Simulation summary

## trigonal ordered Ge0.75Si0.25 in P3m1
RPBE+D3 results
volume: 23.0 A^3/atom

## hexagonal CaTiCo10 in P6/mmm
GGA-PBE results
remark: doubtful
volume: 13.2 A^3/atom

## trigonal C2Si in P3m1
Tersoff (force field) results
volume: 9.1 A^3/atom

## monoclinic potassium hafnium fluoride in C2/c, -1% (001) biaxial strain
GGA-PBEsol results
volume: 13.9 A^3/atom